DFT results

We ran PBEsol on HSE06 geometries on the vacancy–oxygen complex (V_{N}–O_{N}) in wurtzite aluminium nitride (No. 186) (charge -1, spin 1/2, about Cs symmetry, nucleus: Al with 3 N at 1.91 to 1.95 Å, 2.65 Å from the atom with the most spin, mean of 2 alike) (remark: the isotropic part lacks core polarization) and found that its isotropic component of the aluminum-27 hyperfine interaction is 322 MHz and its axial hyperfine coupling constant b of ²⁷Al with A∥ = a + 2b is 17.8 MHz. When the reactant complex of the gas-phase silylation Cu(iPr-amd) + Si2H6 → Cu(SiH3) + SiH3N(C(CH3)(NCH(CH3)2))(CH(CH3)2) (singlet; iPr-amd: N,N'-diisopropylacetamidinate) is calculated with PBE0-D3(BJ)//ωB97X-D3(BJ) (remark: not checked against measurements), the H(298 K) − ΣH(free reactants, 298 K) is -109.8 kJ mol⁻¹. When the etch step (*O)3Si(CH3) + HF(g) + NH3(g) → (*O)2SiF(CH3) + *OH + NH3(g) (HF breaking the Si-O back bond, with NH3 as the proton's relay) on amorphous SiO2 with 4.1 Si-CH3 per nm² (at the Si that starts bonded to O at 1.62, O at 1.64, O at 1.67 and C at 1.85 Å, whose 1.62 Å bond breaks, 1.45 nm² cell) is calculated with HSE06-D3(BJ)//r²SCAN+rVV10 (remark: may include the release of crowding strain; one patch of a glass that a learned potential made; one site of one small amorphous model), the calculated thin-slab band gap including surface states after the reaction step and removal of any gaseous product is 6.56 eV, the vacuum-referenced energy of the slab's highest occupied state after reaction and desorption of any volatile product is -7.56 eV and the E_LUMO − E_vac of the slab (after the step, any gaseous product desorbed) is -1.01 eV. We ran r²SCAN+rVV10 on Cl2 adsorbed on bare NiAl(110) (coverage 1.08 per nm², reacted: split into 2 × Cl (on Al and Ni), 1 Cl-Cl bond opened) and found that its shortest adsorbate–surface Cl–Al distance is 2.38 Å and its shortest adsorbate–surface Cl–Ni distance is 2.36 Å. We ran HSE06-D3(BJ)//r²SCAN+rVV10 on the reaction N-AlEt2* + NH3 → N-AlEt(NH2)* + C2H6 (co-reactant's ligand exchange; following N-H* + AlEt3 → N-AlEt2* + C2H6; the grafted Al is bonded to one N and two NH2 of the surface) on β-Si3N4(0001) with mixed NH2 (6.0 per nm²) and NH (6.0 per nm²) termination (1.50 nm² simulation cell) (remark: r2SCAN+rVV10 missed its lab check on barriers; a higher saddle may lie on the way; a lower path may exist) and found that its surface reaction barrier from the adsorbed reactant, E_act is 1.66 eV, its transition state energy with respect to the isolated reactants is 1.32 eV and its Eb,rev referenced to the adsorbed products is 2.52 eV. We ran rev-vdW-DF2 on dissociation of adsorbed CH2CC into CHCC* and H* on Al-terminated θ-CuAl2(001) and found that its C-H bond length in the transition state (breaking bond) is 1.60 Å, its rigid-slab imaginary frequency at the first-order saddle point, given as a positive number is 1295 cm^-1, its total net Bader charge of the adsorbed species in the TS geometry is -2.65 e and its ZPE difference between transition state and initial state is -0.21 eV. We ran DFT (r2SCAN) on diffusion of the Al self-interstitial along the Σ7 (321)[-111] symmetric tilt grain boundary in CsCl-type RuAl (remark: not checked against measurements) and found that its [-111] migration barrier is 1.04 eV. We ran RPBE on rescaled r²SCAN geometries on a free-standing 0.63 nm thick (100) film of molybdenum (No. 229) (thickness of 4 atomic planes) (remark: functionals differ widely on its moments) and found that its max. site magnetic moment is 0.00 Bohr magnetons. We ran HSE06 on r²SCAN geometries on an O atom (bonded to 1 In and 3 Zn; 3.66 Å from the defect) at an O vacancy holding two H (charge +2; as one H on metal and a hydroxyl; the missing O was bonded to 3 In and 1 Ga; nearest metals In at 2.1 Å, In at 2.2 Å, Ga at 2.3 Å, In at 2.4 Å and Ga at 3.4 Å) in amorphous InGaZnO4 (remark: such values missed their lab check; a learned potential made the glass) and found that its oxygen-17 quadrupolar coupling C_Q is 3.40 MHz. We ran rev-vdW-DF2 on a 6-atom Mo cluster on hydroxylated monoclinic HfO2(-111), with 2.3 terminal OH and 2.3 bridging OH per nm² (unreacted with the surface) (remark: the same calculation in r2SCAN+rVV10 missed its lab check; rests on an intact structure that is metastable against reacting with the surface; the flat form isn't level) and found that its energy of the heaped or upright form less the flat-lying form is -2.22 eV. When TiCl4 on InP(100)(2×2) terminated by P dimers carrying one H per dimer (molecularly adsorbed at 0.72 per nm²) is calculated with rev-vdW-DF2//r²SCAN+rVV10 (remark: not checked against measurements), the adsorption energy E_ads (negative = exothermic) is -0.90 eV. When an antiparallel SnS2 bilayer at the midpoint of the sliding path from AbC AcB to AbC BaC (under 2 GPa of vertical compressive stress, atomic planes lettered upward, capitals mark anions) is calculated with DFT-LDA (remark: not checked against measurements), the ΔE (ΔH) relative to AbC AcB stacking is 43.97 meV per unit cell and the d_int (distance between the layers' facing atomic planes) is 2.681 Å. We ran PBEsol on rescaled r²SCAN geometries on a free-standing 0.93 nm thick (100) film of AlMo3 (No. 223) (7-atomic-layer film, mixed Al–Mo termination at each surface) (remark: not checked against measurements) and found that its energy per atom relative to the bulk crystal at 0 K (excess atoms referenced to Al metal) is 0.569 eV/atom and its surface energy per nominal area at 0 K (excess atoms referenced to Al metal) is 2.82 J/m^2. When carbon (No. 227) ((111)[11-2] shear loading, all other σij = 0) is calculated with DFT (r2SCAN), the relative change in shear-plane spacing at 1.4% shear strain is 0.0 %, the relative change in shear-plane spacing at 3.5% shear strain is 0.1 %, the relative change in shear-plane spacing at 7% shear strain is 0.2 %, the relative change in shear-plane spacing at 10.5% shear strain is 0.5 %, the relative change in shear-plane spacing at 14% shear strain is 0.8 % and the relative change in shear-plane spacing at 17.5% shear strain is 1.1 %. We ran PBEsol + Landauer transport on substitutional Co on Ti sites at the (011) twin boundary in C54 TiSi2 (3.53 solute atoms nm⁻², cell setting with a shortest and c longest) (remark: the same calculation in r2SCAN missed its lab check on pure metals' clean boundaries; the solute hardly binds there; the solute's site lies off the boundary plane; may not be converged) and found that its solute-induced increase in specific grain boundary resistance is 1.8 fΩ m², its RA product is 2.59 fΩ m², its mean reflection coefficient for electrons is 61.2 % and its area-normalised Landauer conductance, G/A is 0.2368 ×10¹⁵ S/m². We ran r²SCAN-D4//PBE0-D3(BJ) on the gas-phase reaction SbH2(OH) → SbH2 + OH (remark: not checked against measurements) and found that its bond dissociation enthalpy at 298 K is 308.0 kJ mol⁻¹. When interstitial cobalt (Co_{i}) diffusion in hafnium zirconate (No. 7) (an ordered alloy, path: the lowest for long-range travel along one line, charge +3) is calculated with hybrid DFT (HSE06) (remark: a change of spin could lower the barrier; a rival form or path lies close; not checked against measurements), the ΔVm (> 0 if the migration barrier rises under compression) is 1.0 Å^3. We ran PBE0-D3(BJ)//ωB97X-D3(BJ) on the gas-phase dissociation Nb(NtBu)Cl2 → Nb(NtBu)Cl + Cl (remark: not checked against measurements) and found that its 0 K bond dissociation energy is 4.89 eV. When pseudomorphic Ni/Rh(100) (1 monolayer) is calculated with r²SCAN+rVV10, the work function is 4.76 eV, the nearest-neighbor distance from the first layer to substrate Rh is 2.49 Å, the q_Bader per atom (first layer) is 0.13 e, the absolute Hirshfeld spin moment per atom of the top layer is 0.93 Bohr magnetons and the d-band center (εd) of the topmost layer relative to EF is -1.55 eV. When an antimony dopant on a gallium site (Sb_{Ga}) in wurtzite gallium(III) nitride (No. 186) (q = +2, defect density 1×10²⁰ cm⁻³, RTA at 300 K, without phonon-carrier scattering) is calculated with PBEsol (partly with r²SCAN force constants) + T-matrix and Boltzmann transport (remark: the same calculation in r2SCAN missed its lab check on dopants that give free carriers; the defect's scattering is probably a little low), the frequency at which the cumulative κL reaches 50% of its total is 2.2 THz and the phonon mean free path (MFP) at which cumulative κ reaches 50% of the total is 670 nm. We ran rev-vdW-DF2 on the reaction Ru(tmm)(CO)3* → Ru(CH2C(CH)CH2)(CO)3* + H* on Ru(0001) precovered with 7.5 H per nm² (1.59 nm² cell, tmm: trimethylenemethane) and found that its C-H bond length in the transition state (breaking bond) is 1.58 Å, its rigid-slab imaginary frequency at the first-order saddle point, given as a positive number is 801 cm^-1, its total net Bader charge of the adsorbed species in the TS geometry is -0.84 e and its ZPE difference between transition state and initial state is -0.14 eV. We ran DFT-LDA on antipolar o-Hf0.5Zr0.5O2 (Pbca) with 6.25% Ga cation substitution compensated by 1.56% vacancies on the O sublattice (epitaxial constraint: polar phase (001), biaxial strain -3%, orientation of lowest energy for this phase, 1 SQS, Hf15Zr15Ga2O63) (remark: not checked against measurements) and found that its shortest cell edge in the pseudocubic setting is 4.836 Å, its second-longest pseudocubic lattice parameter is 5.030 Å and its longest edge of the pseudocubic cell is 5.223 Å. We ran transition-state theory on r²SCAN+rVV10 on PCl3 adsorbed on NH2/OH/NH-terminated amorphous Si2N2O (1.7, 3.4 and 3.4 groups/nm², respectively) (1.18 nm² periodic slab model) (remark: not checked against measurements; one patch of a glass that a learned potential made; the slab has a lower form) and found that its Arrhenius desorption activation energy of the intact molecule at 250 °C is 0.42 eV, its log10(ν_des / s⁻¹) for desorption of the intact molecule at 250 °C is 16.1, its log10 of the molecular desorption rate constant in s⁻¹ at 150 °C is 11.0, its log10 of the molecular desorption rate constant in s⁻¹ at 250 °C is 12.0, its log10 of the molecular desorption rate constant in s⁻¹ at 350 °C is 12.7 and its log10 of the molecular desorption rate constant in s⁻¹ at 450 °C is 13.1. We ran r²SCAN+rVV10 on the reaction Si-Si + NH3 → Si-NH2 + H-Si of one molecule with one Si-Si bond in SiOₓ glass (x = 1.5, simulated as Si44O66) (arithmetic mean across 3 typical bonds) (remark: barely checked against measurements; the glass is a bond-switching model; probably about 0.2 eV too low, to judge by coupled cluster on molecules; many such bonds gave no path) and found that its transition state energy ETS (referenced to the free gas and pristine glass) is 2.53 eV.